Simulation summary

MgMn3Se4 [Pmn21] by r2SCAN+rVV10 -> elastic constant C44 12.6 GPa, elastic constant C55 12.7 GPa, elastic constant C66 13.8 GPa
Pd3AuSn [C2/c], 119Sn Mössbauer resonance by r2SCAN -> tin isomer shift referenced to SnO2 or CaSnO3 1.56 mm/s, nuclear quadrupole splitting of Sn 0.50 mm/s, V_zz at the Sn nucleus 5.22 ×10²¹ V/m², EFG asymmetry parameter η at the Sn site 0.99
Ca2PdGe [P21/m] by r2SCAN -> worst-axis ρ_0λ 165 ×10⁻¹⁶ Ω m²
La2ScS3 [P-3m1] by r2SCAN -> modulus of elasticity in shear 43.7 GPa, Young's modulus 113 GPa, Poisson's ratio 0.29, calculated density 5.10 g/cc, modulus of hydrostatic compression 88.6 GPa, universal anisotropy index (5G_V/G_R + K_V/K_R − 6) 2.1
NaCe5S8 [I-4] by r2SCAN -> heat of formation -2.33 eV/atom
Ba4Cr2NbS9 [P321] by r2SCAN -> average electron effective mass 2.80 m₀
CuZrTe2 [P21/m] by r2SCAN+rVV10 -> magnitude of C_Q(Zr) 16.7 MHz, highest pure quadrupole resonance frequency of zirconium 4.68 MHz
TlMnZrF7 [Cmcm] by r2SCAN+U -> elastic constant C44 17.8 GPa, elastic constant C55 15.9 GPa, elastic constant C66 22.8 GPa
In3Ga4 [I4/mmm] by r2SCAN -> In-5s N(E_F) per eV per In atom 0.13, In-5p N(E_F) per eV per In atom 0.26, Ga-4s N(E_F) per eV per Ga atom 0.11, Ga-4p N(E_F) per eV per Ga atom 0.27
CrOBr2 [Immm] by HSE06 -> theoretical spin-resolved band gap (one channel) 2.97 eV
YMn6Ga6 [Imm2] by r2SCAN -> per-atom electron population of the occupied Y(4d) states 2.3, band center ε_4d − E_F of occupied Y states -2.65 eV, per-atom electron population of the occupied Mn(3d) states 5.6, band center ε_3d − E_F of occupied Mn states -2.87 eV, per-atom electron population of the occupied Ga(4s) states 1.2, band center ε_4s − E_F of occupied Ga states -6.51 eV
KNaGe2Br6 [C2/c] by r2SCAN+rVV10 -> average volume per atom 30.6 Å³ per atom